Simulation summary

| Crystal | Symmetry | Case | Functional | Result |
|---|---|---|---|---|
| monoclinic CrPdOSe | Pm | - | SCAN | electronic DOS in a window of about ±0.4 eV centered on the Fermi energy 0.465 states/eV per atom; highest spin magnetic moment among all atomic sites 2.692 μB |
| orthorhombic hafnium zirconium titanium oxide HfZr2TiO8 | C222 | - | MACE-MPA-0+D3(BJ) (machine-learned potential) | volume per atom 13.8 A^3/atom |
| hexagonal SnSiO4 | P-6m2 | - | MACE-MPA-0 (machine-learned potential) | volume per atom 22.9 A^3/atom |
| rhombohedral cadmium mercury zirconium sulfide CdHgZr2S6 | R32 | +1.6% biaxial strain in the (0001) plane, other dimensions held | LDA | average electron effective mass 0.39 m₀ |
| tetragonal niobium titanium carbide NbTiC2 | P4/mmm | on the lattice of HfTiC2 | PBE | bulk resistivity × MFP, basal plane 10.27 10⁻¹⁶ Ω m²; ρλ along the c-axis 9.836 10⁻¹⁶ Ω m² |
| hexagonal tin germanide SnGe3 | P6_3mc | +1% biaxial strain in the (0001) plane | r²SCAN | volume per atom 26.2 A^3/atom |
| rhombohedral CdZn3SSe3 | R3m | -1% uniaxial strain along [1-100] | LDA | volume per atom 22.1 A^3/atom |
| hexagonal molybdenum rhenium sulfide Mo3ReS8 | P-6m2 | +1% biaxial strain in the (0001) plane | PBE+D3(BJ) | strain component in the direction normal to (0001) -0.444 % |